DFT results

Calculations on an F atom (bonded to C; one of 3 alike) of intact adsorbed CF3COOH on bare monoclinic ZrO2(-111) (coverage 0.75 per nm²) with HSE06 ΔSCF on r2SCAN+rVV10 geometries (remark: its lab check passed, but had no case like this; at best metastable, as a reacted form is lower; a bond of the surface opens) yield a F 1s binding energy (referenced to the vacuum level of the adsorbate-free surface, calibrated to one measured line) of 692.77 eV.
Calculations on an F atom (bonded to C; F-C 1.33 Å; one of 6 alike) of intact adsorbed octafluorocyclobutane on pristine (0001) facet of β-phase Si3N4 (areal coverage of 0.67 per square nanometer) with r2SCAN ΔSCF on r2SCAN+rVV10 geometries (remark: its lab check passed, but had no case like this; the surface is metastable, as it has a lower form; at best metastable, as a reacted form is lower; less sure, as electrons probably drifted into a level that the hole pulls down) yield a F 1s binding energy (referenced to the vacuum level of the adsorbate-free surface, calibrated to one measured line) of 694.58 eV.
Calculations on an F atom (bonded to Si of the surface; 1.4 Å below the adsorbate-free surface's top heavy atom) of reacted SF4 (split into F2S (with no bond to the surface) and 2 × F (on Si)) on Si(100)-(2×1) with two Cl atoms per dimer, one at each end (areal coverage of 0.85 per square nanometer) with PBEsol ΔSCF on r2SCAN+rVV10 geometries (remark: its lab check passed, but had no case like this; other products may be lower) yield a F 1s binding energy (referenced to the vacuum level of the adsorbate-free surface, calibrated to one measured line) of 691.41 eV.
With HSE06 ΔSCF on r2SCAN+rVV10 geometries, we obtain for an F atom (in F5W; bonded to W; accepting an H bond from O; one of 5 alike) of the adsorbed product of the step O-H* + WF6 → O-WF5* + HF on α-quartz SiO2(10-10) with 7.6 vicinal ≡Si-OH per nm² (areal coverage of 0.76 per square nanometer) (remark: its lab check passed, but had no case like this; the product may have lower forms) a F 1s binding energy (referenced to the vacuum level of the adsorbate-free surface, calibrated to one measured line) of 692.17 eV.